- scandium and tantalum co-doped ZrO2, antipolar orthorhombic phase (Pbca), at 6.25% and 6.25% of cation sites, respectively, zero stress, one Zr28Sc2Ta2O64 special quasirandom structure (SQS): r²SCAN+rVV10 (remark: not checked against measurements) E − E_Pca2_1 -12.9 meV per formula unit
- gaseous CrO⁻, sextet, anion of: chromium monoxide: PBE0-D3(BJ)//ωB97X-D3(BJ) (remark: a ground state's spin is unsure) electronic energy difference E(quartet) − E(sextet) 0.22 eV
- first transition state for Ti-O bond cleavage by F⁻ in the TiO2 cluster model Ti(OH)2F-OTi(OH)3 in water, 3 further explicit waters, etchant at 1 mol/L, a path on which the metal first binds the new group; at this point: Ti-F forms: B3LYP-D4/C-PCM Ti–O(leaving group) distance 1.813 angstrom, imaginary-mode frequency νi (magnitude) 146 cm-1, forming Ti–F bond distance 2.723 angstrom, attack angle relative to the bond to the leaving group 82 °
- otherwise clean Si(001)-2×1, band of the Si-H stretch of SiH bonded to three Si (one mode per cell) at the reacting site before the step H* + H* → H2(g) (at neighbouring atoms of two dimers in one row (Si-H and Ge-H)), 2.4 nm² cell: PBEsol (remark: not checked against measurements) IR intensity per cell with the field normal to the surface 11 km/mol
- [Ru(C2O4)2(H2O)2]- in aqueous media, octahedral, doublet, ligand bound by 4 carboxyl O; ligand, in any protonation state: oxalate: ωB97M-V/SMD//B3LYP-D4 with no outer waters net atomic charge of ruthenium from intrinsic atomic orbitals 1.36 e, mean intrinsic atomic orbital charge per oxalate ligand -1.38 e, mean IAO partial charge on the H₂O ligands 0.20 e, highest IAO charge on any H atom 0.447 e, net spin population (α − β) on Ru 0.94
- bare β-Si3N4(10-10), surface Si atom (bonded to 3 N, and to F of the adsorbate; 0.4 Å above the adsorbate-free surface's top heavy atom) beside reacted HF (split into F (on Si) and H (on N)), coverage 0.76 per nm²: r²SCAN on r²SCAN+rVV10 geometries (remark: other products may be lower) initial-state Bader charge of Si (no core hole) 3.14 e, net Bader charge of the core-ionized silicon atom, core-hole charge included 3.23 e
- β-Ga2O3 (C2/m), interstitial Ga, charge +2, spin 1/2, about Cs symmetry, nucleus: O with 3 Ga at 1.84 to 1.94 Å, 4.53 Å from the atom with the most spin, mean of 2 alike: DD-PBE0 on HSE06 geometries (remark: this charge is never the stable one) isotropic hyperfine parameter a for ¹⁷O -3.83 MHz, b(¹⁷O) in A∥ = a + 2b -0.29 MHz, ¹⁷O quadrupole coupling constant 5.31 MHz, spin-up minus spin-down electron count in the atom's Voronoi cell 0.002 electrons
- amorphous In-Ga-Zn-O (In:Ga:Zn = 2:1:2), In atom (neighbours O at 2.16, 2.16, 2.16 and 2.19 Å; H at 1.96 and 2.18 Å; nearest metal Zn at 3.04 Å; 1.96 Å from the defect) at an O vacancy holding two H (charge +1; as two H on metals; the missing O was bonded to 3 In and 1 Zn; nearest metals In at 2.0 Å, Zn at 2.1 Å, In at 2.3 Å, In at 2.5 Å and Zn at 3.6 Å): LAK on r²SCAN geometries (remark: a learned potential made the glass; the structure isn't a minimum in HSE06; the isotropic part lacks core polarization; this form is never the stable one in HSE06) isotropic part of the ¹¹⁵In hyperfine tensor -198 MHz, ¹¹⁵In A-tensor principal value (smallest by absolute value) -184 MHz, middle eigenvalue of the In-115 hyperfine matrix (ordered by magnitude) -205 MHz, ¹¹⁵In HFCC (largest-magnitude principal component) -206 MHz
- zb-GaN:Mg,Si with Mg on 16.7% and Si on 16.7% of cation sites, zero stress, one Ga32Mg8Si8N48 special quasirandom structure (SQS): HSE06 on r²SCAN+rVV10 geometries (remark: not checked against measurements) energy relative to the wurtzite-type (B4) structure 2.5 meV per formula unit
- hexagonal Hf5NiSn3 (P6_3/mcm), structure optimized with r2SCAN: r2SCAN ρ₀λ product along a (constant mean free path approximation) 26.8 ×10⁻¹⁶ Ω m², resistivity–mean free path product for transport along c, constant-λ approximation 9.67 ×10⁻¹⁶ Ω m², resistivity times electron mean free path (same λ for all states, from the directional mean of the conductivity) 16.9 ×10⁻¹⁶ Ω m²
- cubic In2O3, substitutional germanium impurity at the indium site (GeIn), most stable configuration of each charge state: DD-r²SCAN (remark: not checked against measurements) algebraically smallest eigenvalue of Pij, the elastic dipole tensor, in the +1 charge state with EF at the valence-band edge (positive if the crystal expands) -13.5 eV, elastic dipole tensor, middle principal component, q = +1, EF at VBM, positive if the defect expands the lattice -13.5 eV, elastic dipole tensor, max. principal value (q = +1, EF at VBM, > 0 for expansion) -9.3 eV
- amorphous In-Ga-Zn-O (In:Ga:Zn = 3:1:1), Ga atom (bonded to 5 O at 1.81 to 2.02 Å), quenched, defect-free, sample ID 1: LAK on r²SCAN geometries (remark: such values missed their lab check; a learned potential made the glass) ⁷¹Ga quadrupolar coupling constant C_Q 13.0 MHz